Computed values

- orthorhombic κ-Ga₂O₃(112): r²SCAN surface energy 1.39 J/m2
- Re₉Al₈Si₁₀ [I4mm], point defect Hᵢ: r²SCAN binding energy of one added H atom -1.70 eV, volume that one added H atom takes up 3.5 Å³, change of the cell's net moment with one H atom added 0.00 μB
- BaSnAs₂(103) [I4̄2d]: r2SCAN+rVV10 surface energy 0.66 J/m2
- Cu₁₆AuIn₈Al₇S₃₂ [P4̄]: r2SCANh density 4.38 g/cm³
- InHf₂SbS₆ [P3̄1m]: r²SCAN net moment 0.00 μB/atom
- Zn₈Be₈TiGe₁₅N₃₂(101) [P4̄]: r²SCAN surface energy 2.09 J/m2
- Sr4Zr4O11 [Pm], (101) surface: r²SCAN (remark: may be polar) surface energy 1.20 J/m2
- BeSiP₂ [P4̄m2]: r²SCAN shear modulus 77 GPa, Young's modulus 185 GPa